Computed values

Crystal & Symmetry & Functional & Remark & Energy relative to the composition-weighted average of LaAlO$_3$ and LaInO$_3$ in their R$\bar{3}$c forms [meV/atom] \\
\hline
La$_2$AlInO$_6$ & No. 148 & SCAN+rVV10 & doubtful: the cell and its end members may not have kept one structure & 24.77 \\